{"compound": "CuPd₂Co₂", "space_group": "I4mm", "method": "PET-OMat-S (machine-learned potential)", "cell volume per atom [Å³/atom]": 12.9}
{"compound": "Mn₆CoFe₅", "space_group": "Immm", "method": "r²SCAN", "net magnetization [μB per atom]": 3.20}